First-principles data

Q: What does r²SCAN+rVV10 give for SnTl2MnPo4 (I-42m)?
A: The ⟨q_Bader⟩(Mn) is 0.85 e, the ⟨q_Bader⟩(Tl) is 0.41 e, the ⟨q_Bader⟩(Sn) is 0.53 e and the ⟨q_Bader⟩(Po) is -0.55 e.

Task: estimate the r2SCAN meta-GGA result for Sn2Hf5C3 (R-3m).
Answer: DOS at the Fermi level (SOC included) 0.26 per eV per atom

Task: estimate the r2SCAN meta-GGA result for RuMnTaTi (P4mm).
Answer: Ru-site Vzz -0.56 ×10²¹ V/m², quadrupole asymmetry parameter for ruthenium 0.00, Ru NQCC (absolute value) 6.19 MHz and highest pure quadrupole resonance frequency of ruthenium 1.86 MHz

Task: estimate the r²SCAN+rVV10 result for WPdK2S4 (Fddd).
Answer: volume 25.5 Å3/atom

Task: estimate the HSE06 hybrid DFT result for Ta2VO6 (P-31m).
Answer: calculated lowest direct bandgap 2.46 eV and calculated fundamental gap including spin–orbit effects 2.45 eV

Task: estimate the r2SCAN meta-GGA result for Al4AuCoY2 (Amm2).
Answer: ratio of absorption cross-section to particle volume for a small sphere suspended in water at wavelengths of 400 to 700 nm 16 μm²/μm³ and ratio of absorption cross-section to particle volume for a small sphere suspended in water at wavelengths of 700 to 1350 nm 4.7 μm²/μm³

Q: What does r²SCAN+rVV10 shifted to the HSE06 gap give for AlAgBa2S4 (P21/c)?
A: The refractive index in the long-wavelength limit is 2.24, the optical dielectric constant is 5.03, the n(589 nm) is 2.34, the optical birefringence (λ → ∞) is 0.087, the double refraction for 589 nm light is 0.103 and the νd is 18.

Task: estimate the r²SCAN+U result for CoMg30BaO32 (P4/mmm).
Answer: number of electrons in occupied 5p states per Ba atom 5.6, occupied Ba 5p band centre relative to the VBM -10.63 eV, number of electrons in occupied 3d states per Co atom 7.2, occupied Co 3d band centre relative to the VBM -2.99 eV, number of electrons in occupied 2p states per O atom 5.5 and occupied O 2p band centre relative to the VBM -3.64 eV

Q: What does r2SCAN meta-GGA give for Pt12Mn3Hf (P4/mmm)?
A: The second-order elastic constant C11 is 322 GPa, the second-order elastic constant C12 is 185 GPa, the second-order elastic constant C13 is 186 GPa, the second-order elastic constant C33 is 322 GPa, the second-order elastic constant C44 is 118 GPa and the second-order elastic constant C66 is 116 GPa.

Task: estimate the r²SCAN+rVV10 result for C20H42S2 (P-1).
Answer: dNN(C–H) 1.09 angstrom and dNN(H–S) 1.35 angstrom

Task: estimate the r2SCAN meta-GGA result for CaB2TeO6 (R-3).
Answer: B/G 2.33, longitudinal sound velocity 6.77 km/s, speed of sound (transverse waves) 3.54 km/s, Debye velocity 3.96 km/s, T_Debye 518 K and minimum lattice thermal conductivity κ_min 1.5 W/(m·K)

Task: estimate the r²SCAN+rVV10 shifted to the HSE06 gap result for C12H19N3O2 (P-1).
Answer: threshold energy for direct absorption of 1 per micrometer 5.57 eV, calculated excess of the optical onset over the energy gap 0.29 eV, threshold energy for direct absorption of 10 per micrometer 5.79 eV, absorption coefficient at 589 nm from direct transitions 0.00 per μm and maximum theoretical PV efficiency for a 0.5-micrometer-thick absorber (direct absorption only) 0.0 %

Task: estimate the r2SCAN meta-GGA result for MgAu2Zn (P4/mmm).
Answer: resistivity–mean free path product along the worst axis 9.44 ×10⁻¹⁶ Ω m²

Task: estimate the r²SCAN+rVV10 result for Bi4ZnMgBa2 (I-4m2).
Answer: reflectivity at 450 nm 46 %, reflectivity at 550 nm 36 %, reflectivity at 633 nm 30 % and reflectivity at 650 nm 29 %

Task: estimate the r²SCAN+rVV10 result for C19H10O3 (P-1).
Answer: hole mass mh at 9 degrees from [01−1] 2.3 m_e, hole mass mh at 10 degrees from [1−1−1] 2.7 m_e and hole mass mh at 27 degrees from [111] 3.0 m_e

Q: What does r2SCAN meta-GGA give for Y2CrTcSi2C (Cm)?
A: The average Bader volume of Y is 14.9 Å^3, the average Bader volume of Cr is 12.2 Å^3, the average Bader volume of Tc is 18.9 Å^3, the average Bader volume of Si is 20.9 Å^3 and the average Bader volume of C is 14.2 Å^3.

Q: What does r2SCAN meta-GGA give for NpCd3O6 (R-3)?
A: The Np-site μ_spin magnitude (incl. SOC) is 0.96 μB.

Task: estimate the r2SCAN meta-GGA result for BaIr6Al12 (R-3m).
Answer: ⟨q_Bader⟩(Ba) 1.23 e, ⟨q_Bader⟩(Ir) -3.91 e and ⟨q_Bader⟩(Al) 1.85 e

Q: What does r2SCAN meta-GGA give for Rh5Fe4Cr (P4/mmm) (remark: metallic, and in good metals electrons carry most of the heat)?
A: The B/G is 2.17, the longitudinal sound velocity is 5.87 km/s, the speed of sound (transverse waves) is 3.14 km/s, the Debye velocity is 3.50 km/s, the T_Debye is 438 K and the minimum lattice thermal conductivity κ_min is 1.2 W/(m·K).

Q: What does r²SCAN+rVV10 give for PaFr3Se8 (I-42m)?
A: The number of electrons in occupied 6d states per Pa atom is 2.8, the number of electrons in occupied 5f states per Pa atom is 1.7, the occupied Pa 5f band centre relative to the VBM is -1.33 eV, the number of electrons in occupied 4p states per Se atom is 4.4 and the occupied Se 4p band centre relative to the VBM is -2.34 eV.

Q: What does r²SCAN shifted to the HSE06 gap give for Gd5O10Te2I3 (C2/m)?
A: The threshold energy for direct absorption of 1 per micrometer is 3.66 eV, the calculated excess of the optical onset over the energy gap is 0.11 eV, the threshold energy for direct absorption of 10 per micrometer is 3.84 eV, the absorption coefficient at 589 nm from direct transitions is 0.00 per μm and the maximum theoretical PV efficiency for a 0.5-micrometer-thick absorber (direct absorption only) is 0.7 %.

Task: estimate the HSE06 hybrid DFT result for RuBa3LiO6 (R-3c).
Answer: calculated Eg 2.91 eV

Task: estimate the r2SCAN meta-GGA result for SnCuPt3 (C2/c).
Answer: real part ε1 of the complex permittivity for 633 nm light -5.9 and absorptive part ε2 of the complex permittivity for 633 nm light 16

Task: estimate the r2SCAN meta-GGA result for Mg4Y3 (P63/m).
Answer: average Bader volume of Y 25.8 Å^3 and average Bader volume of Mg 26.6 Å^3

Q: What does r2SCAN meta-GGA give for Zn2Pt2Mg (P4/mbm)?
A: The Zn NQCC (absolute value) is 10.9 MHz and the highest pure quadrupole resonance frequency of zinc is 3.24 MHz.

Task: estimate the r2SCAN meta-GGA result for V4Ga3 (I4/mmm).
Answer: ⟨q_Bader⟩(V) 0.42 e and ⟨q_Bader⟩(Ga) -0.56 e

Q: What does r2SCAN meta-GGA give for In6Cu6La (Immm)?
A: The interband ε2 at 3 eV is 15 and the interband ε2 at 5 eV is 6.2.

Q: What does r2SCAN meta-GGA give for Zn3FeTi4 (P4/mmm)?
A: The dNN(Ti–Fe) is 2.57 angstrom and the dNN(Ti–Zn) is 2.72 angstrom.

Q: What does r2SCAN meta-GGA give for Nb3ScMg4N8 (R-3m)?
A: The resistivity–mean free path product along the worst axis is 32.4 ×10⁻¹⁶ Ω m².

Q: What does r²SCAN+rVV10 give for BiMg2Rb2As (P4mm)?
A: The DOS effective mass md* of the conduction band is 0.13 m_e, the 300 K effective density of conduction-band states NC is 1.2e+18 cm⁻³, the energy distance from the lowest conduction band to the next is 0.54 eV, the mh* is 0.57 m_e, the hole DOS effective mass is 2.1 m_e and the effective valence band density of states (300 K) is 7.7e+19 cm⁻³.

Q: What does r²SCAN+rVV10 shifted to the HSE06 gap give for Tl3AsS3 (R3m)?
A: The calculated excess of the optical onset over the energy gap is 0.14 eV, the threshold energy for direct absorption of 10 per micrometer is 2.58 eV, the absorption coefficient at 589 nm from direct transitions is 6.5 per μm and the maximum theoretical PV efficiency for a 0.5-micrometer-thick absorber (direct absorption only) is 27.7 %.

Task: estimate the r2SCAN meta-GGA result for RuAsTe (P21/c).
Answer: Ru-site Vzz -7.15 ×10²¹ V/m², quadrupole asymmetry parameter for ruthenium 0.49, Ru NQCC (absolute value) 79.6 MHz, highest pure quadrupole resonance frequency of ruthenium 22.9 MHz, As-site Vzz 20.9 ×10²¹ V/m² and quadrupole asymmetry parameter for arsenic 0.25